First-principles data

ZrHf$_{2}$O$_{6}$ (P4$_{2}$/mnm, no. 136), interstitial He ($\mathrm{He_{i}}$) by r2SCAN meta-GGA => binding energy of one added He atom -1.46 eV, volume that one added He atom takes up 1.4 Å³, change of the cell's net moment with one He atom added 0.00 μB
SrCa2SiO5 (P21/c) by r2SCAN meta-GGA => bulk modulus 70 GPa
AcCu3 (R-3m), (10-14) surface by r2SCAN+rVV10 => surface energy 1.2 J/m²
MoCu$_{3}$AsSe$_{3}$ (Imm2, no. 44) by r2SCAN meta-GGA => magnetic moment 0.0 μB per atom
RuHg$_{7}$Mg$_{8}$Se$_{8}$S$_{7}$Cl (Cm, no. 8) by HSE06 hybrid DFT => calculated band gap 0.2 eV
Sc3ZrC2NHF (R3m) by r2SCAN meta-GGA => volume 12 Å³ per atom
YTl$_{2}$Sb$_{4}$O$_{12}$Cl (P$\bar{3}$1c, no. 163) by r2SCAN+rVV10 => elongation of the equilibrium shape 1, flatness of the equilibrium shape 3.99, share of the equilibrium shape on its main form of face 67 %, mean surface energy of the equilibrium shape 0.53 J/m², formation energy of a 5 nm particle -1.722 eV per atom, sphericity of the equilibrium shape 0.67
Sn$_{5}$Sb$_{6}$ (R$\bar{3}$m, no. 166) by r2SCAN meta-GGA => volume 30 Å³ per atom
Zn$_{3}$Pd$_{9}$B (P2$_{1}$/c, no. 14) by r2SCAN meta-GGA => density 10.47 g/cm³, energy above competing phases 31 meV/atom, cohesive energy 4.04 eV/atom, states at Fermi level 0.33 per eV per atom
ThRh (Cmcm), (010) surface by r2SCAN meta-GGA => work function 2.9 eV
Zn$_{8}$Pd$_{24}$RhLa$_{6}$Sr$_{6}$ (Pm$\bar{3}$m, no. 221) by r2SCAN meta-GGA => formation energy -0.7 eV per atom
Al$_{2}$Rh$_{3}$Ti (P4/nmm, no. 129) by r2SCAN-L => formation energy -1.0 eV per atom